1. monoclinic V2Mg2O7(1 1 0) (#12), 10.1 Å thin film: r2SCAN+D3(BJ) conduction band minimum below the vacuum level 4.6 eV
2. GeAsSe (C2/m), sheet, 2 layers: r2SCAN+D3(BJ) conduction band minimum below the vacuum level 4.1 eV
3. orthorhombic GaCsBr4(1 0 0) (#62), 12.2 Å thin film: PBEsol+SOC conduction band minimum below the vacuum level 3.4 eV
4. orthorhombic Au2Rb2SeTe(0 1 0) (#38), 7.0 Å thin film: PBEsol (remark: doubtful: the cells may differ in a second way, such as a distortion that only some of them made, so their differences needn't come from the stated change) conduction band minimum below the vacuum level 2.7 eV
5. Fr2KAlCl6 (Fm-3m), (110) surface, 11.2 Å film: GAM conduction band minimum below the vacuum level 2.3 eV
6. orthorhombic SrS3(0 1 0) (#41), 4.0 Å thin film: v2-sregTM conduction band minimum below the vacuum level 3.1 eV
7. MgPSe3, Bi_Se defect in a sheet, 1 in every 24 substituted: HISS (remark: doubtful) conduction band minimum below the vacuum level 4.6 eV
8. MgC2, (110)-cut slab, approximately 14 Å thick, with Ge on the outermost C sites: WC conduction band minimum below the vacuum level 3.9 eV
9. Bi2In2Sb2Te9 (Cm), sheet, 2 layers: HSE06+D3(BJ) (remark: doubtful) conduction band minimum below the vacuum level 4.8 eV
10. cubic SnPdScLi(1 1 0) (#216), 4.6 Å thin film: MGGAC conduction band minimum below the vacuum level 2.7 eV
11. rhombohedral Cu2MgSe2(11-20) (#166), 15.7 Å thin film: r2SCAN+D3(BJ)-ATM conduction band minimum below the vacuum level 4.0 eV
12. orthorhombic NiMgO3(1 0 0) (#62), 7.7 Å thin film: HSE06 (remark: doubtful: this k-mesh is coarse for a metal) conduction band minimum below the vacuum level 6.2 eV
13. Bi2SSeI2 (Pm), sheet, 2 layers: r2SCAN+D3(BJ) (remark: doubtful) conduction band minimum below the vacuum level 4.4 eV
14. CrOCl, N_O defect in a sheet, N doping level: 25%: HSE06 (remark: doubtful) conduction band minimum below the vacuum level 6.5 eV
15. monoclinic PbBa4At4(0 0 1) (#12), 10.6 Å thin film: WC conduction band minimum below the vacuum level 2.8 eV
16. monoclinic ZnCu2SiO4(0 1 0) (#12), 5.6 Å thin film: r2SCAN conduction band minimum below the vacuum level 3.6 eV
17. Ga5PAs3Sb (Cm), (010) surface, 6.0 Å film: HISS+SOC conduction band minimum below the vacuum level 4.6 eV
18. alpha-PbO2(0 1 0) (#60), 11.9 Å thin film: PBEsol conduction band minimum below the vacuum level 7.1 eV
19. MnPt2Se6, neutral Se-on-Pt antisite in a sheet, 27-atom cell: HSE06 conduction band minimum below the vacuum level 5.0 eV
20. tetragonal Be2BaN2(1 0 1) (#140), 9.3 Å thin film: r2SCAN+rVV10 conduction band minimum below the vacuum level 1.5 eV
21. ZrSn2Se6 (P-31m), sheet, 2 layers: r2SCAN conduction band minimum below the vacuum level 5.8 eV
22. wurtzite MgS (P63mc), (11-20) surface, 18.1 Å film: r2SCAN conduction band minimum below the vacuum level 2.6 eV
23. rhombohedral TlAgO2(11-20) (#166), 5.1 Å thin film: r2SCAN+D4 conduction band minimum below the vacuum level 4.8 eV
24. trigonal HgCdMg2Te4(11-20) (#156), 11.4 Å thin film: PBEsol conduction band minimum below the vacuum level 3.9 eV